Simulation summary

Mg2SiSe4 in Pnma, orthorhombic, (011) face, terminated by a half layer of MgSe2 over Mg
functional: r2SCAN meta-GGA
filled surface-state position with respect to the VB maximum: 0.15 eV
empty surface state depth below EC: 0.60 eV
mean tensile surface stress (τ11 + τ22)/2: 0.0 N/m

Pt0.75Ni0.25Te2 in P-3m1, random alloy
functional: r2SCAN+rVV10
volume: 24.5 Å³ per atom

gamma-tin(IV) nitride
functional: r2SCAN with HSE06 band edges
p-type doping limit above the VBM: 0.53 eV
n-type doping limit below the CBM: -1.97 eV

RhTe6I3 in R-3c, interstitial H
functional: r2SCAN+rVV10 with HSE06 band edges
zero-phonon line (ZPL) for hole capture at q = 0: 1.02 eV
Franck-Condon shift dFC for capture of a hole by a center of charge 0: 0.37 eV
peak photon energy emitted if hole capture by the 0 charge state is radiative: 0.65 eV
300 K emission peak width (FWHM) for capture of a VBM hole by the 0 charge state: 0.34 eV

Mn7C3 in Pnma, orthorhombic, neutral Mn vacancy, 8d (0.25, 0.56, 0.02), Mn-rich chemical potentials
functional: r2SCAN meta-GGA
E_form: 1.17 eV

BiAl0.75Fe0.25O3 in R3c, rhombohedral, random alloy
functional: r2SCAN+U
mean magnitude of ms(Fe) inside atomic spheres: 3.92 μB

Ir0.067B0.933As in F-43m, cubic, random alloy
functional: r2SCAN meta-GGA
volume: 14.2 Å³ per atom

beta-Ga2O3 in C2/m, C on O's site next to Sn on Ga's site
functional: HSE06 hybrid DFT
metastable (4+/3+) CTL above the VBM: 1.75 eV
metastable (4+/3+) CTL below the CBM: 2.43 eV
metastable (3+/2+) CTL above the VBM: 2.18 eV
metastable (3+/2+) CTL below the CBM: 2.00 eV
metastable (2+/+) CTL above the VBM: 1.42 eV
metastable (2+/+) CTL below the CBM: 2.76 eV

Ti3SnC in Cmcm, orthorhombic, neutral C vacancy, carbon chemical potential at its upper limit
functional: r2SCAN meta-GGA
formation energy before relaxation: 3.37 eV
total moment difference (final − initial): 0.0 μB

K6MnS4 in P63mc, hexagonal, (11-20) face, terminated by K over KS, from the bulk band edges
functional: r2SCAN+rVV10
EA: 0.57 eV

CsNdTe2 in R-3m, rhombohedral, (10-11) face, terminated by a half layer of Cs over Te, from the bulk band edges
functional: HSE06 hybrid DFT
remark: 4f levels left out
EA: 2.52 eV

BeP2 in P41212, Be and P on each other's sites, charge: 0
functional: r2SCAN meta-GGA
antisite pair formation energy (nearby sites): 3.22 eV

CaSiP2 in P41212, (001) surface, ending in 2 P over Ca
functional: r2SCAN meta-GGA
calculated surface band gap: 1.28 eV

Heusler Ru2MnSn, (100) face, terminated by MnSn over 2 Ru and, on the other side, terminated by 2 Ru over MnSn
functional: r2SCAN meta-GGA
mean surface excess energy per unit area: 2.47 J/m²
mean tensile surface stress averaged over in-plane directions: 1.3 N/m

SrP2 in P21/c, C on P's site, site 4e at 0.16 0.69 0.33
functional: r2SCAN with HSE06 band edges
number of unpaired electrons (q = +1): 0.00
number of unpaired electrons (q = 0): 1
number of unpaired electrons (q = -1): 0.00

Rb2PbO3 in Pnma, F on O's site, site 4c at 0.34 0.25 0.39, in the growth that favours it most
functional: r2SCAN with HSE06 band edges
remark: further charges may be stable
formation energy at the VBM for charge state +1: -0.85 eV
formation energy at the VBM for charge state -1: 3.57 eV